First-principles data

DFT-r2SCAN predicts that Ca3RhGa3 [C2/m] has a shear modulus G of 23.5 GPa, a Young's modulus of elasticity of 61.1 GPa, a Poisson ratio of 0.30, a ρ_calc of 4.39 g/cm^3, a B of 50.0 GPa and an A_U of 1.5.